Computed values

We ran DFT (PBEsol) on InSb2Te in P-1, #2 (ε_biax = -1% in the (010) plane) (remark: without LO-TO splitting) and found that its highest Γ-point phonon frequency is 154 cm^-1.